First-principles data

Formula, System, Theory, Remark, Shift of the vacuum level by the adsorbate (relative to the adsorbate-free surface) [eV]
"hydroxylated anatase TiO2(001), with 4.7 terminal OH per nm²", "adsorbed product of the step O-H* + TiCl4 → O-TiCl3* + HCl, coverage 0.78 per nm²", r2SCAN on r2SCAN+rVV10 geometries, the real surface's full reconstruction is left out; the product may have lower forms, 0.45
fluorinated m-HfO₂(1̄11) slab with 18.3 F atoms per nm² of surface, "intact adsorbed CHF3, coverage 0.76 per nm²", r2SCAN on r2SCAN+rVV10 geometries, "the surface is metastable, as it has a lower form", -0.27
"amorphous Si2N2O with 1.7 NH2, 3.4 OH and 3.4 NH per nm²", "intact adsorbed Hf(OMe)4, coverage 0.85 per nm²", r2SCAN on r2SCAN+rVV10 geometries, "one small patch, and a learned potential made the glass; the surface is metastable, as it has a lower form", -0.37
"bare (100) face of diamond, reconstructed 2×1 with symmetric dimers", "intact adsorbed acetic acid, coverage 0.99 per nm²", r2SCAN on r2SCAN+rVV10 geometries, "a lower magnetic state wasn't used; at best metastable, as a reacted form is lower", 0.04
"Al₂O₃ (amorphous, bare surface)", "reacted acetylacetone (enol) (split into C5H7O2 (on Al) and H (on O)), coverage 0.90 per nm²", r2SCAN on r2SCAN+rVV10 geometries, "one small patch, and a learned potential made the glass; other products may be lower", -1.27
(0001)-oriented hexagonal La₂O₃ with a hydroxylated surface carrying 10.0 OH sites per nm², "adsorbed product of the step O-H* + Si2Cl6 → O-Si(SiCl3)Cl2* + HCl (SiCl3 = trichlorosilyl), coverage 0.83 per nm²", r2SCAN on r2SCAN+rVV10 geometries, "one of several forms of this termination; the surface is metastable, as it has a lower form; the product may have lower forms", 2.11
hydroxylated (010) face of beta-Ga₂O₃ bearing 5.8 terminal and 5.8 bridging OH groups per square nanometer, "reacted HCOOH (split into CHO2 (on Ga) and H (on O)), coverage 0.73 per nm²", r2SCAN on r2SCAN+rVV10 geometries, other products may be lower, 0.14
surface-fluorinated bixbyite Y₂O₃(111) (3.1 F_br/nm²), "reacted HCOOH (split into CHO2 (on Y) and H (on O)), coverage 0.52 per nm²", r2SCAN on r2SCAN+rVV10 geometries, other products may be lower, 0.01
"hydroxylated monoclinic ZrO2(001), with 7.5 bridging OH per nm²", "reacted SiMe3Cl (split into C3H9Si (on O) and Cl (on Zr)), coverage 0.93 per nm²", r2SCAN on r2SCAN+rVV10 geometries, other products may be lower, -0.06
"bare Ge(100), with buckled dimers (p(2×2))", "intact adsorbed MeSH, coverage 0.78 per nm²", r2SCAN on r2SCAN+rVV10 geometries, -, -0.53
bare GaAs(110), "intact adsorbed HNMe2, coverage 0.74 per nm²", r2SCAN on r2SCAN+rVV10 geometries, -, -0.70
bare MgO (100) substrate, "adsorbed product of the step Si2Cl6 → SiCl3* + SiCl3* (SiCl3 = trichlorosilyl), coverage 0.71 per nm²", r2SCAN on r2SCAN+rVV10 geometries, the product may have lower forms, 1.26